DFT results

Compound, Symmetry, System, experimental value, Theory, Remark, Result
YPa3N4 (001), P4/nmm, -, -, PBEsol, -, γ_surf 1.32 J m⁻²
Zr3GaBiN2, Imm2, -, -, r²SCAN, -, V/N 16.7 Å³/atom
LaReO4(CO3), P2_1/c, -, -, r2SCAN+rVV10, -, bulk modulus B 41 GPa
SrIn2SiSeS5, P3_1, -, -, HSE06+D3, -, calculated E_gap 2.73 eV
YSi, Fm-3m, -, YSi (Cmcm): density 4.53 g/cm³ (X-ray), r2SCAN+rVV10, -, volumetric mass density 3.95 g/cc; E_coh per atom 5.10 eV/atom; DOS(E_F) 0.835 per eV per atom
Li3Zn4NbS8 (110), P-4, -, -, r²SCAN, -, γ_surf 0.67 J m⁻²
Zr9S2 (100), I4_1/amd, -, -, r²SCAN, -, γ_surf 1.66 J m⁻²
Sc3Mn3Al7Si5, P6_3/mmc, neutral Mn monovacancy, -, r²SCAN, -, change in net spin moment caused by a single vacancy 0.13 μ_B
Na2ZnGeO4, Pc, -, -, HSE06, -, calculated min. direct gap 4.62 eV; calculated SOC-corrected band gap 4.53 eV; volumetric mass density 3.84 g/cc; signed distance to the hull of all other phases (positive above) -25 meV per atom
CuBeAl2GeAs3S2, C222, carriers: holes, -, "HSE06 with spin-orbit coupling where it matters, at 300 K", -, hole density-of-states effective mass (HSE06) 0.59 m_e
Mg2CdAs2 (201), Pmma, -, -, r²SCAN, -, ionization potential 4.02 eV
Hg2Ti3Ta2O13, C2/c, neutral O monovacancy, -, r2SCAN+U, -, change in net spin moment caused by a single vacancy 0.00 μ_B
ordered In0.5Al0.5O, R-3m, -, -, r²SCAN, -, V/N 11.7 Å³/atom
La2Pd, Pnma, -, -, r²SCAN, -, bulk modulus B 44 GPa
rock-salt CdS, -, -, CdS (P63mc): band gap 2.42 eV (bulk), PBEsol, -, calculated min. direct gap 1.85 eV
Ni5Ir10Au3, P-3m1, -, -, r²SCAN, the magnetic order is undecided, highest magnetic moment on any atom 0.80 μ_B; magnetic polarization J 0.18 T; abs((N_↑ − N_↓)/(N_↑ + N_↓)) at E_F 22 %; magnetic energy difference ΔE = E_other − E_FM (lowest-energy other order) 1 meV per magnetic atom
K2Pt2In, Immm, -, -, r2SCAN+rVV10, -, shear modulus of elasticity 21 GPa; elastic modulus 55 GPa
Na3Ga2(PO4)2F3, Cmcm, -, -, HSE06, -, calculated min. direct gap 6.08 eV
K3W4O12, Im-3m, -, -, r²SCAN, -, bulk modulus B 234 GPa
Sr3LaAl8, R3m, -, -, r²SCAN, -, mean E_vac for a set of vacancies 1.21 eV
Sr5V3O13, P-6, spin polarization neglected, -, r2SCAN+U, -, formation energy -2.99 eV/atom
LuGeSe3, P-31c, -, -, HSE06+D3, -, formation energy -1.17 eV/atom
RbFe(CO3)(SeO3), R3, (0001) slab, -, r2SCAN+U+rVV10, -, γ_surf 0.45 J m⁻²
Na2Ba4C12H7, P-6m2, -, -, r2SCAN+rVV10, -, shear modulus of elasticity 54 GPa; elastic modulus 132 GPa
CaAgReO5, P4/nmm, -, -, r²SCAN, -, net magnetic moment μ 0.00 μB per atom
BeGaAlO4, Pnma, -, -, HSE06, -, calculated E_gap 6.52 eV
InTeCl, P2_13, -, -, HSE06, -, calculated min. direct gap 2.24 eV
La2Ir5Ga2 (01-18), R-3m, -, -, r²SCAN, -, γ_surf 1.70 J m⁻²
Cu6InGe (001), P4/mmm, -, -, r²SCAN, -, γ_surf 1.22 J m⁻²
Ta17C9N10 (20-5), C2/m, -, -, r²SCAN, -, γ_surf 1.57 J m⁻²
Pb26NiS27, R3m, -, -, r2SCANh, -, volumetric mass density 7.43 g/cc
NaAgGeSeS2, Cc, -, -, r2SCAN+rVV10, -, shear modulus of elasticity 14 GPa; elastic modulus 38 GPa